Calculations on SrCd2P2 (space group P-3m1) with GGA-PBEsol yield a lowest Γ-point phonon frequency excluding acoustic modes (imaginary reported as negative) of 71.89 cm-1.
With AM05, we obtain for K2TaSbO6 (space group Fm-3m) a lowest Γ-point phonon frequency excluding acoustic modes (imaginary reported as negative) of 131.0 cm-1.
With vdW-DF-cx, we obtain for hcp Mg (space group P63/mmc) (-2.4% biaxial strain in the (11-20) plane) a lowest Γ-point phonon frequency excluding acoustic modes (imaginary reported as negative) of 132.4 cm-1.
With PBE+D3(BJ), we obtain for Mg3Ag2Te4 (space group P-43m) a lowest Γ-point phonon frequency excluding acoustic modes (imaginary reported as negative) of 24.77 cm-1.
Calculations on α-GeTe (space group R3m) with PW91 yield a lowest Γ-point phonon frequency excluding acoustic modes (imaginary reported as negative) of 91.28 cm-1.
With PET-OMat-S (machine-learned potential), we obtain for ordered SnSe0.25Te0.75 (space group P4/mmm) (-1.5% biaxial strain in the (001) plane) a lowest Γ-point phonon frequency excluding acoustic modes (imaginary reported as negative) of -53.59 cm-1.
With r²SCAN, we obtain for 2H-CuGaO2 (-1% biaxial strain in the (0001) plane) a lowest Γ-point phonon frequency excluding acoustic modes (imaginary reported as negative) of 53.25 cm-1, an average ε∞ of 5.524 and a zero-frequency electronic refractive index (directional average) of 2.350.
With rev-vdW-DF2, we obtain for BN (space group P-6m2) (+1% biaxial strain in the (0001) plane) a lowest Γ-point phonon frequency excluding acoustic modes (imaginary reported as negative) of 52.09 cm-1.
Calculations on B2 YZn (space group Pm-3m) (-2% biaxial strain in the (111) plane) with GGA-PBEsol yield a lowest Γ-point phonon frequency excluding acoustic modes (imaginary reported as negative) of 139.1 cm-1.
With GGA-PBE, we obtain for ordered Ta0.5Nb0.5C (space group P4/mmm) a lowest Γ-point phonon frequency excluding acoustic modes (imaginary reported as negative) of 174.5 cm-1.
Calculations on Cd2SiMoO7 (space group Cm) with MACE-MPA-0 (machine-learned potential) yield a lowest Γ-point phonon frequency excluding acoustic modes (imaginary reported as negative) of 62.30 cm-1.
With DFT-LDA, we obtain for TiS2 (space group P63/mmc) (-0.5% uniaxial strain along [0001]) a lowest Γ-point phonon frequency excluding acoustic modes (imaginary reported as negative) of 21.99 cm-1.
Calculations on ordered Cs0.6Rb0.4Cl (space group P4/mmm) with PET-MAD-S 1.6 (machine-learned potential) yield a lowest Γ-point phonon frequency excluding acoustic modes (imaginary reported as negative) of 17.66 cm-1.
Calculations on GaAl2SbAs2 (space group P3m1) with PET-OMAD-S (machine-learned potential) yield a lowest Γ-point phonon frequency excluding acoustic modes (imaginary reported as negative) of 51.41 cm-1.
Calculations on ordered Ge0.75Sn0.25 (space group P-3m1) (+0.8% biaxial strain in the (0001) plane) with GFN1-xTB (tight binding) yield a lowest Γ-point phonon frequency excluding acoustic modes (imaginary reported as negative) of 30.14 cm-1.
With PET-OMAD-S (machine-learned potential), we obtain for PdTe2 (space group P-3m1) (+2.25% shear strain between [1-100] and [0001]) a lowest Γ-point phonon frequency excluding acoustic modes (imaginary reported as negative) of 71.00 cm-1.
Calculations on BaPbTi2O6 (space group P4/mmm) (at 5 GPa) with GGA-PBEsol (remark: doubtful) yield a lowest Γ-point phonon frequency excluding acoustic modes (imaginary reported as negative) of -96.31 cm-1.
Calculations on AuCu3-type Pd3Mg with DFT-LDA yield a lowest Γ-point phonon frequency excluding acoustic modes (imaginary reported as negative) of 146.1 cm-1.
Calculations on VGe2 (space group I4/mmm) (at 3 GPa) with PET-OMAD-S (machine-learned potential) yield a lowest Γ-point phonon frequency excluding acoustic modes (imaginary reported as negative) of 177.8 cm-1.
With GGA-PBE, we obtain for GeCuPF (space group P4/mmm) a lowest Γ-point phonon frequency excluding acoustic modes (imaginary reported as negative) of -195.4 cm-1.
With MACE-MPA-0 (machine-learned potential), we obtain for Au4Co2Pd3Sb3 (space group P3m1) a lowest Γ-point phonon frequency excluding acoustic modes (imaginary reported as negative) of 10.18 cm-1.
Calculations on Cu2AlGaS4 (space group I-4) (-3% biaxial strain in the (001) plane) with r²SCAN+D4 yield a lowest Γ-point phonon frequency excluding acoustic modes (imaginary reported as negative) of 84.60 cm-1, an average ε∞ of 6.739 and a zero-frequency electronic refractive index (directional average) of 2.596.
Calculations on a sheet of GaSe with GGA-PBEsol yield a lowest Γ-point phonon frequency excluding acoustic modes (imaginary reported as negative) of 53.38 cm-1.
Calculations on Hg2Cd2S3Se (space group P3m1) with GGA-PBEsol yield a lowest Γ-point phonon frequency excluding acoustic modes (imaginary reported as negative) of 22.55 cm-1.
Calculations on Ta2MoCd (space group Fm-3m) with PET-MAD-S 1.6 (machine-learned potential) yield a lowest Γ-point phonon frequency excluding acoustic modes (imaginary reported as negative) of 103.8 cm-1.
Calculations on FePtNi6 (space group Pmm2) with EAM (force field) yield a lowest Γ-point phonon frequency excluding acoustic modes (imaginary reported as negative) of 95.63 cm-1.
Calculations on Sn2GePb (space group P3m1) with PET-MAD-S 1.6 (machine-learned potential) yield a lowest Γ-point phonon frequency excluding acoustic modes (imaginary reported as negative) of 21.96 cm-1.
Calculations on ScInGa2O6 (space group Cm) with MACE-MPA-0 (machine-learned potential) yield a lowest Γ-point phonon frequency excluding acoustic modes (imaginary reported as negative) of 80.26 cm-1.
With PET-OMAD-S (machine-learned potential), we obtain for TiMoN2 (space group P63/mmc) a lowest Γ-point phonon frequency excluding acoustic modes (imaginary reported as negative) of 130.8 cm-1.
With GFN1-xTB (tight binding), we obtain for SiGe5 (space group I-4m2) (at 1.5 GPa) a lowest Γ-point phonon frequency excluding acoustic modes (imaginary reported as negative) of 58.10 cm-1.
Calculations on LiCdAuSn (space group F-43m) with GGA-PBEsol yield a lowest Γ-point phonon frequency excluding acoustic modes (imaginary reported as negative) of 88.59 cm-1.
Calculations on SnGeSi2O8 (space group Imm2) with SevenNet-l3i5 (machine-learned potential) yield a lowest Γ-point phonon frequency excluding acoustic modes (imaginary reported as negative) of -132.3 cm-1.